Computed values

Sr2Ag2In [C2/c] by PET-OMat-S (machine-learned potential) => heat of formation -0.39 eV atom⁻¹
ordered PbSn2S1.5Se1.5 [P2/m] by r2SCAN+rVV10 => heat of formation -0.54 eV atom⁻¹